Calculated properties

* the reaction SiH3N(CH3)2* → SiH2N(CH3)2* + H* on Si-terminated tetragonal MoSi2(112) precovered with 8.1 CO per nm², 1.24 nm² cell: optB88-vdW//rev-vdW-DF2 (remark: the same calculation in rev-vdW-DF2 missed its lab check on clean surfaces' barriers; the layer has a lower arrangement that the search missed; the surface itself rearranges; counts from the reactant's rearranged layer; the top may be too high, as its layer is in a higher form than the reactant's; may include a further rebuilding of the surface; only an estimate, as no saddle converged) transition-state level on the energy profile, with the gas-phase reactant as zero 0.46 eV
* hydroxylated m-HfO2(-111) (2.3 terminal OH and 2.3 μ-OH per nm²), band of the O-H stretch of hydrogen-bonded OH bonded to two Hf (the 2nd highest in wavenumber of 3 such; one mode per cell) at the reacting site after the step O-H* + TiCl4 → O-TiCl3* + HCl, in-plane cell area of 1.3 nm²: r2SCAN+rVV10 (remark: not checked against measurements; the product may have lower forms) infrared band strength per cell for out-of-plane polarisation 17 km/mol
* the aqueous cleavage of the Si-N bond of Si(NH2)F2-N(SiH3)2 (a cluster model of silicon nitride) by H3PO4 with H3O⁺, 3 further explicit waters, etchant at 1 mol/L, its parts already together, associative path: PBE0-D3(BJ)/SMD//B3LYP-D4 (remark: this method missed its lab check; in ωB97M-V/SMD it lies below a neighboring minimum, so is no barrier from that side) G(TS4) − G(separated reactants) for H transfer at 25 °C -52.3 kJ mol⁻¹
* a-In-Ga-O (cation ratio In:Ga = 2:1), nearest metal to an H on metal at an O vacancy holding two H (charge 0): HSE06 ΔSCF on r2SCAN geometries (remark: not checked against measurements; a learned potential made the glass; some sites aren't minima in HSE06; some sites include a lasting rearrangement of the glass) average Ga 2p binding energy shift for 9 sites occupied by Ga, with respect to the Ga average in the defect-free film -0.08 eV, minimum Ga 2p core-level binding-energy shift over 9 Ga sites (relative to the Ga mean in the defect-free film) -0.42 eV, Ga 2p chemical shift with respect to the average Ga 2p binding energy in the defect-free film, highest of 9 sites where that atom is gallium 0.42 eV, 1-standard-deviation spread of the Ga 2p XPS chemical shift over the 9 sites at which that atom is gallium 0.28 eV, ΔE_B(Ga 2p) averaged over the 5 sites with a first coordination shell of 3 O and 1 H, measured from the mean Ga value in the film without defects 0.00 eV, ΔE_B(Ga 2p) averaged over the 4 sites with a first coordination shell of 4 O and 1 H, measured from the mean Ga value in the film without defects -0.18 eV
* gaseous Co(py), name: (pyridine)cobalt: ωB97M-V//ωB97X-D3(BJ) (remark: not checked against measurements; a ground state's spin is unsure; spin-contaminated) AEA 0.61 eV
* anatase (TiO2), substitutional Ni impurity at the Ti site, charge +2, spin 1, about C2 symmetry, nucleus: Ni with 6 O at 1.84 to 1.86 Å, part of the defect, 1.84 Å from the atom with the most spin: PBEsol on HSE06 geometries (remark: not checked against measurements; a lower, rearranged state exists) NQCC of ⁶¹Ni -28.0 MHz
* F_O in amorphous In-Ga-Zn-O (In:Ga:Zn = 2:3:1), site-averaged (n = 4), host O bonded to 1 In and 2 Ga before substitution: HSE06 hybrid DFT (remark: a learned potential made the glass; not checked against measurements; some of the neutral vacancies are shallow in r2SCAN, and may ionise in a larger cell) Fermi level, counted upwards from the conduction band minimum, at which the ion takes two electrons and parts into a neutral O vacancy and a distant ion (charge +1) 0.42 eV
* 2H-MoS2:I (P63/mmc, 6.25% S-site substitution, [I] = 2.3×10²¹ cm⁻³), bulk layered structure, periodically repeated neutral impurities, r2SCAN+rVV10 lattice of the pure host, spin-orbit coupling not included: TASK on r2SCAN+rVV10 geometries (remark: not checked against measurements; its carriers are neither clearly free nor bound) change in energy on doping of the lowest level arising from the conduction band edge splitting -0.530 eV, spectral weight of the lowest sublevel of the split CBM 24 %, change in energy on doping of the second-lowest level arising from the conduction band edge splitting -0.132 eV, spectral weight of the second-lowest CBM-derived level 54 %
* amorphous In-Ga-Zn oxide (In:Ga:Zn = 2:1:3), In atom (neighbours O at 2.05, 2.17, 2.20, 2.22 and 2.26 Å; nearest metal Zn at 3.29 Å; 2.57 Å from the defect) at interstitial H (charge +1; as a hydroxyl; nearest metals In at 2.5 Å, In at 2.6 Å, Ga at 2.6 Å, Zn at 2.7 Å and In at 2.7 Å): r2SCAN meta-GGA (remark: not checked against measurements; a learned potential made the glass; without the cell's charged background, about 0.2 eV higher per unit of positive charge; with the core hole its sign may differ) In 1s XPS binding energy shift (initial-state approximation) referenced to the mean of all In sites in the defect-free film 0.43 eV, initial-state contribution to the In 1s binding energy shift, referenced to the same atom with no defect present 0.25 eV
* the reaction AlCl3* → AlCl2* + Cl* on Al-terminated RuAl(100) precovered with 5.6 Cl per nm², 1.07 nm² cell: RPBE//rev-vdW-DF2 (remark: the saddle has no imaginary mode on a rigid slab; the search may have missed a lower arrangement of the layer) activation energy from the adsorbed reactant 0.55 eV
* thermal ALD of Rh on Rh(111) from [RhCl(CO)2]2, then CH3CH(CH3)OH, doses: 10 Pa for 2 s then 100 Pa for 10 s, with 5 s purges: a mean-field microkinetic model on rev-vdW-DF2 (worse than guessing on published processes) (remark: this model missed its lab check; the model has no sink for the precursor's carbon, so any that stays limits growth; by-products leave only because the model's crowding weakens their binding; unlimited, CVD-like growth from an endless supply of gas) net GPC (Rh, 300 °C) 4.2 atoms/nm², net GPC (Rh, 400 °C) 220 atoms/nm²
* rutile GeO2 in P4_2/mnm, substitutional Ag impurity at the Ge site, charge 0, spin 1/2, about D2h symmetry, nucleus: O with 3 Ge at 1.86 to 1.89 Å, 4.38 Å from the atom with the most spin, mean of 2 alike: r2SCAN on HSE06 geometries (remark: in a test radical the isotropic part was over 25% off the all-electron value) ¹⁷O isotropic hyperfine coupling constant -17.3 MHz, ¹⁷O anisotropic hfi parameter (A∥ − a)/2 -4.40 MHz
* a-Ga-Zn-O (cation ratio Ga:Zn = 1:2), Zn atom (neighbours O at 1.90, 1.90, 1.98 and 2.28 Å; nearest metal Ga at 2.92 Å; 2.72 Å from the defect) at interstitial H (charge +1; as a hydroxyl; nearest metals Ga at 2.4 Å, Zn at 2.5 Å, Zn at 2.5 Å, Zn at 2.7 Å and Zn at 2.7 Å): LAK ΔSCF on r2SCAN geometries (remark: not checked against measurements; a learned potential made the glass; includes a lasting rearrangement of the glass; without the cell's charged background, about 0.2 eV higher per unit of positive charge) Zn 2p chemical shift in binding energy, referenced to the average of all Zn sites in the defect-free film -0.14 eV
* 4H-SiC (P63mc) with Mg on 6.25% of the C sites (3.0×10²¹ cm⁻³), periodic array of neutral dopants, site beside 4 Si (quasi-cubic), at the undoped r2SCAN lattice, site symmetry 1, no spin-orbit coupling: LAK on r2SCAN geometries (remark: not checked against measurements; the structure may be peculiar to so small a cell; another form is close in energy, and other methods may prefer it; one dopant per cell can't show mixed charge states) number of itinerant carriers in the host bands per dopant 0.00
* overall reaction 5 Mo(CO)6(g) + 3 SiHCl3(g) + 3 H2(g) ⟶ Mo5Si3(s) + 30 CO(g) + 9 HCl(g): ωB97M(2) with measured sublimation enthalpies and rev-vdW-DF2's formation energy of the solid (remark: the same calculation in ωB97M-V missed its lab check) Δ_rH(298 K) 18.76 eV
* zinc-blende GaAs in F-43m, Si on As's site next to Te on As's site, charge 0, atom: Si with 4 Ga at 2.36 to 2.38 Å, part of the defect: HSE06 ΔSCF on r2SCAN geometries (remark: such values missed their lab check; one k-point can split like atoms by about 0.3 eV; the frozen core may make Si's shifts 10 to 20% too large) Si 2p core-level binding energy shift relative to substitutional Si on the Ga site in charge state +1 -2.76 eV